Simulation summary

- iron digermanide (FeGe2) (space group I4/mcm), +0.8% (110) biaxial strain: r²SCAN lattice constant a 5.946 Å, lattice constant c 4.948 Å, density 7.637 g/cm³, mean distance to the nearest neighbour 2.537 Å, shortest distance from Fe to its first shell of neighbours 2.474 Å, longest distance from Fe to its first shell of neighbours 2.574 Å [experiment: unstrained FeGe2 (CuAl2 type, I4/mcm): a = 5.911, c = 4.951 Å; unstrained FeGe2 (tetragonal, I4/mcm): density 7.7 g/cm³]
- H4NI (space group P4/nmm): HSE06+D3 lattice constant a 6.124 Å, lattice constant c 4.414 Å, density 2.908 g/cm³, mean distance to the nearest neighbour 1.293 Å, mean distance from I to its 4 nearest neighbours 2.602 Å [experiment: a = 4.315 Å (tetragonal CsCl type, below -42 C); H4NI (rock-salt, Fm-3m): density 2.5 g/cm³]
- K3H2F (space group Immm), at 1.5 gigapascals: r²SCAN lattice constant a 3.817 Å, lattice constant b 5.387 Å, lattice constant c 11.47 Å, density 1.948 g/cm³, mean distance to the nearest neighbour 2.670 Å
- AgNaF6 (space group R-3), -1% strain applied along the [1-100] axis: r²SCAN lattice constant a 5.090 Å, lattice constant c 14.68 Å, density 3.678 g/cm³, mean distance to the nearest neighbour 1.943 Å, shortest distance from F to its first shell of neighbours 1.890 Å, longest distance from F to its first shell of neighbours 1.890 Å
- TlHF2 (space group R-3m), +0.5% strain applied along the [0001] axis: r²SCAN lattice constant a 4.269 Å, lattice constant c 14.76 Å, density 5.204 g/cm³, mean distance to the nearest neighbour 1.552 Å, shortest distance from Tl to its first shell of neighbours 2.797 Å, longest distance from Tl to its first shell of neighbours 2.797 Å
- PbO (space group Imm2): r²SCAN lattice constant a 3.572 Å, lattice constant b 13.87 Å, lattice constant c 4.843 Å, density 9.271 g/cm³, mean distance to the nearest neighbour 2.271 Å, shortest distance from Pb to its first shell of neighbours 2.242 Å [experiment: PbO (phase not stated): density 9.53 g/cm³ (specific gravity; yellow lead oxide, sold as litharge)]
- germanous oxide (GeO) (space group P4/nmm): rVV10 (remark: doubtful) lattice constant a 3.271 Å, mean distance from the O site to its 6 nearest neighbours 2.353 Å
- zincblende magnesium selenide, at 0.5 gigapascals: r²SCAN lattice constant a 5.919 Å, density 3.307 g/cm³, mean distance to the nearest neighbour 2.563 Å, shortest distance from Mg to its first shell of neighbours 2.563 Å, longest distance from Mg to its first shell of neighbours 2.563 Å, change in volume -0.968 % [experiment: MgSe (phase not stated) at ambient pressure: density 4.21 g/cm³]